First-principles data

Crystal  Symmetry  Case  Method  Remark  ⁹¹Zr dipolar hyperfine term T (A∥ = a_iso + 2T) [MHz]
ordered Hf0.5Zr0.5O2  Pc, no. 7  vacancy–tungsten complex (V(O)–W(Hf)), polar orthorhombic phase, Hf and Zr in alternate (001) planes, charge -1, spin 1/2, on the O site with 1 Hf and 2 Zr at a mean 2.11 Å, about C1 symmetry, nucleus: Zr with 6 O at 2.15 to 2.40 Å and 1 W at 2.81 Å, 2.81 Å from the atom with the most spin  r²SCAN on HSE06 geometries  hardly checked against measurements for such a metal; this charge is never the stable one; the ground state is unsure; the isotropic part lacks core polarization; in a test radical the isotropic part was over 25% off the all-electron value  1.72
monoclinic zirconia  P21/c, no. 14  substitutional tantalum impurity at the zirconium site, charge 0, spin 1/2, about C1 symmetry, nucleus: Zr with 7 O at 2.06 to 2.27 Å, 3.47 Å from the atom with the most spin  HSE06  hardly checked against measurements for such a metal; the isotropic part lacks core polarization  -0.43